Simulation summary

Formula & Space group & Functional & Modulus of elasticity in shear [GPa] & Modulus of elasticity in tension [GPa] & Negative ratio of transverse to axial strain & Density ρ [g/cc] & Inverse volume compressibility [GPa] & A$_U$ \\
\hline
La$_4$Rh$_2$Ga & Cc, no. 9 & DFT-r2SCAN & 18.0 & 48.4 & 0.34 & 7.24 & 50.7 & 0.08 \\